Relaxed structures from a DFT study of CpH adsorbed on Al-terminated NiAl(100)

They can include metastable forms and reference structures, such as a clean host or a free molecule. Learned potentials proposed many of the starting structures, and made any amorphous part.

A slab (Al48C5H6Ni36), relaxed in rev-vdW-DF2 with the first 48 atoms held:
95
Lattice="10.3862 0 0 -3.9947 9.5872 0 0 0 25" pbc="T T F"
Al 1.997 0.4 6
Al 5.992 1.198 6
Al -0.399 1.997 6
Al 3.595 2.796 6
Al 7.59 3.595 6
Al 1.198 4.394 6
Al 5.193 5.193 6
Al -1.198 5.992 6
Al 2.796 6.791 6
Al 6.791 7.59 6
Al 0.399 8.389 6
Al 4.394 9.188 6
Ni 0 0 7.44
Ni 3.995 0.799 7.44
Ni 7.989 1.598 7.44
Ni 1.598 2.397 7.44
Ni 5.593 3.196 7.44
Ni -0.799 3.995 7.44
Ni 3.196 4.794 7.44
Ni 7.19 5.593 7.44
Ni 0.799 6.392 7.44
Ni 4.794 7.19 7.44
Ni -1.598 7.989 7.44
Ni 2.397 8.788 7.44
Al 1.997 0.4 8.881
Al 5.992 1.198 8.881
Al -0.399 1.997 8.881
Al 3.595 2.796 8.881
Al 7.59 3.595 8.881
Al 1.198 4.394 8.881
Al 5.193 5.193 8.881
Al -1.198 5.992 8.881
Al 2.796 6.791 8.881
Al 6.791 7.59 8.881
Al 0.399 8.389 8.881
Al 4.394 9.188 8.881
Ni 0 0 10.321
Ni 3.995 0.799 10.321
Ni 7.989 1.598 10.321
Ni 1.598 2.397 10.321
Ni 5.593 3.196 10.321
Ni -0.799 3.995 10.321
Ni 3.196 4.794 10.321
Ni 7.19 5.593 10.321
Ni 0.799 6.392 10.321
Ni 4.794 7.19 10.321
Ni -1.598 7.989 10.321
Ni 2.397 8.788 10.321
Al 2.009 0.395 11.774
Al 6.002 1.2 11.778
Al -0.408 2.006 11.774
Al 3.607 2.792 11.777
Al 7.579 3.593 11.782
Al 1.19 4.403 11.777
Al 5.171 5.171 11.758
Al -1.2 6.002 11.778
Al 2.785 6.762 11.758
Al 6.802 7.615 11.756
Al 0.402 8.378 11.782
Al 4.413 9.208 11.756
Ni 1.603 2.405 13.138
Ni 4.792 7.188 13.15
Ni 7.133 5.632 13.168
Ni 2.455 8.75 13.168
Ni 0.038 0.057 13.251
Ni 3.982 0.805 13.259
Ni 8.023 1.615 13.299
Ni 5.564 3.176 13.297
Ni -0.788 3.985 13.259
Ni 3.156 4.734 13.29
Ni 0.792 6.357 13.297
Ni -1.596 8.027 13.3
Al 6.019 1.141 14.588
Al 7.565 3.648 14.603
Al 5.176 5.223 14.583
Al -1.262 5.994 14.588
Al 2.83 6.787 14.583
Al 6.752 7.604 14.585
Al 0.458 8.386 14.603
Al 4.422 9.157 14.585
Al 2 0.405 14.738
Al -0.395 2.002 14.738
Al 3.597 2.776 14.743
Al 1.179 4.388 14.743
C 1.854 1.365 16.52
C 0.547 2.236 16.52
C 3.026 2.382 16.65
C 1.036 3.709 16.65
H 3.879 1.954 17.201
H 0.312 4.332 17.202
C 2.4 3.599 17.342
H 3.012 4.517 17.26
H 1.838 0.658 17.368
H -0.099 1.949 17.368
H 2.264 3.395 18.425

A slab (Al48C5H6Ni36), relaxed in rev-vdW-DF2 with the first 48 atoms held:
95
Lattice="10.3862 0 0 -3.9947 9.5872 0 0 0 25" pbc="T T F"
Al 1.997 0.4 6
Al 5.992 1.198 6
Al -0.399 1.997 6
Al 3.595 2.796 6
Al 7.59 3.595 6
Al 1.198 4.394 6
Al 5.193 5.193 6
Al -1.198 5.992 6
Al 2.796 6.791 6
Al 6.791 7.59 6
Al 0.399 8.389 6
Al 4.394 9.188 6
Ni 0 0 7.44
Ni 3.995 0.799 7.44
Ni 7.989 1.598 7.44
Ni 1.598 2.397 7.44
Ni 5.593 3.196 7.44
Ni -0.799 3.995 7.44
Ni 3.196 4.794 7.44
Ni 7.19 5.593 7.44
Ni 0.799 6.392 7.44
Ni 4.794 7.19 7.44
Ni -1.598 7.989 7.44
Ni 2.397 8.788 7.44
Al 1.997 0.4 8.881
Al 5.992 1.198 8.881
Al -0.399 1.997 8.881
Al 3.595 2.796 8.881
Al 7.59 3.595 8.881
Al 1.198 4.394 8.881
Al 5.193 5.193 8.881
Al -1.198 5.992 8.881
Al 2.796 6.791 8.881
Al 6.791 7.59 8.881
Al 0.399 8.389 8.881
Al 4.394 9.188 8.881
Ni 0 0 10.321
Ni 3.995 0.799 10.321
Ni 7.989 1.598 10.321
Ni 1.598 2.397 10.321
Ni 5.593 3.196 10.321
Ni -0.799 3.995 10.321
Ni 3.196 4.794 10.321
Ni 7.19 5.593 10.321
Ni 0.799 6.392 10.321
Ni 4.794 7.19 10.321
Ni -1.598 7.989 10.321
Ni 2.397 8.788 10.321
Al -0.397 1.98 11.746
Al 4.384 9.188 11.735
Al 1.993 0.375 11.76
Al 5.987 1.189 11.772
Al 3.601 2.811 11.755
Al 7.59 3.62 11.762
Al 1.214 4.415 11.762
Al 5.2 5.189 11.756
Al -1.181 6.005 11.795
Al 2.784 6.799 11.785
Al 6.796 7.587 11.777
Al 0.376 8.369 11.793
Ni 3.972 0.811 13.182
Ni 7.989 1.642 13.18
Ni 1.593 2.382 13.151
Ni -0.752 3.971 13.179
Ni 4.795 7.179 13.221
Ni 5.603 3.191 13.259
Ni 3.215 4.835 13.268
Ni 7.194 5.627 13.292
Ni -1.675 7.972 13.341
Ni 2.34 8.763 13.312
Ni 6.401 9.556 13.273
Ni 0.856 6.393 13.353
Al 4.365 9.249 14.45
Al 1.998 0.444 14.613
Al 5.971 1.216 14.62
Al -0.382 1.994 14.597
Al 3.564 2.784 14.574
Al 7.644 3.587 14.596
Al 1.221 4.34 14.603
Al 5.21 5.157 14.588
Al -1.167 5.94 14.625
Al 0.332 8.423 14.637
Al 2.854 6.818 14.752
Al 6.719 7.595 14.756
H 4.448 8.92 16.471
C 3.588 6.841 16.704
C 6.032 7.322 16.701
C 4.395 5.603 16.871
C 5.748 5.866 16.861
H 6.52 5.117 17.048
C 4.64 7.943 17.005
H 3.961 4.618 17.054
H 2.721 6.871 17.383
H 6.816 7.67 17.393
H 4.579 8.259 18.065
